Computed values

At the r²SCAN+D3(BJ) level, ordered Cs0.75Na0.25Cl (Pm-3m) (remark: doubtful: it includes the strain energy of another functional's geometry) shows a heat of formation of -2.2 eV/atom. At the DFT-r2SCAN level, beta-cristobalite-type GeO2 (I-42d) shows a heat of formation of -1.8 eV/atom. Measurements on GeO2 (phase not stated) find a formation enthalpy of -580 kJ/mol (298 K). At the revPBE level, Si2P2O (Cmc21) (remark: doubtful: it includes the strain energy of another functional's geometry) shows a heat of formation of -0.8 eV/atom. According to SevenNet-0 (machine-learned potential), SnAuMg (P63mc) has a heat of formation of -0.4 eV/atom.